Calculated properties

1. Mg2SeS (P3m1), (11-20) surface, ending in Mg2SeS over Mg2SeS: r2SCAN surface energy σ 0.55 J/m²
2. (11-1) HfSi2O6 surface (No. 15), top layer O, then Si: r2SCAN surface energy σ 1.10 J/m²
3. (010) C10H13O11Pr surface (No. 2), top layer 2 H (out of H3O), then HO (out of H3O) and CH3: r2SCAN+rVV10 surface energy σ 0.20 J/m²
4. (110) Ca5Ga2Sb6 surface (No. 55), top layer Ga, then Sb: r2SCAN+rVV10 surface energy σ 0.69 J/m²
5. (11-1) Ti5S8 surface (No. 12), top layer 2 S, then 2 Ti: r2SCAN surface energy σ 0.40 J/m²
6. (11-20) La3NiAlS7 surface (No. 173), top layer a half layer of S, then a half layer of Ni2Al2S2, a half layer of S and La: r2SCAN surface energy σ 0.88 J/m²
7. (100) MgP2 surface (No. 96), top layer P, then P and Mg: r2SCAN surface energy σ 0.93 J/m²
8. (001) Ba3Lu2O6 surface (No. 139), top layer O, then Ba: r2SCAN surface energy σ 0.70 J/m²